When an O vacancy near the interface of amorphous Al2O3 on amorphous InGaZnO4 (0.4 Å into the amorphous Al2O3 from interface 2, at a site bonded to 2 Al + 2 In) is calculated with HSE06 hybrid DFT (remark: one site in one model; one charge is only metastable; includes a wider rearrangement of the stack; not converged with the cell's size; an unsure charge correction; a lower structure may be missing; this method missed its lab check), the defect level (+2/+1) above EV of a-InGaZnO4 is 4.07 eV, the CTL (+2/+1) depth below the a-InGaZnO4 CBM is -1.45 eV, the defect level (+2/+1) above EV of a-Al2O3 is 3.93 eV, the CTL (+2/+1) depth below the a-Al2O3 CBM is 1.51 eV, the defect level (+2/0) above EV of a-InGaZnO4 is 3.28 eV and the CTL (+2/0) depth below the a-InGaZnO4 CBM is -0.66 eV.
We ran HSE06 hybrid DFT on an O-vacancy center (2 adjacent O exchanged for 2 N) near the interface in model 2 of the all-amorphous SiO2-on-InGaZnO4 heterostructure (0.4 Å into the amorphous SiO2 from interface 1) (remark: one site in one model; one charge is only metastable; includes a wider rearrangement of the stack; this method missed its lab check) and found that its defect level (0/-1) above EV of a-InGaZnO4 is 4.64 eV and its defect level (0/-2) above EV of a-InGaZnO4 is 3.74 eV.